First-principles data

compound	system	theory	remark	segregation energy relative to the film centre, negative if favourable [eV per Mg]
freestanding (01-12)-oriented α-Al$_{2}$O$_{3}$ (corundum structure, R-3c) film 8 cation layers thick	(hkl) relative to a 4.8 Å × 4.8 Å × 13.0 Å cell, 2 × 2 in-plane supercell, adsorbate-free, 2 Mg on Al sites with 1 V_O per 97 Å² cell, dopants one cation layer below the surface	r2SCAN on r2SCAN+rVV10 geometries	the same calculation in r2SCAN+rVV10 missed its lab check; includes a move of the O vacancy to the surface	-0.954
freestanding (-111)-oriented monoclinic HfO$_{2}$ (P21/c) thin film with a thickness of 6 cation layers	1 Hf of the second cation layer replaced by Mg, with 1 O vacancy, per 44 Å² cell, no adsorbates	PBEsol on r2SCAN+rVV10 geometries	the same calculation in r2SCAN+rVV10 missed its lab check; includes a move of the O vacancy to the surface	-0.656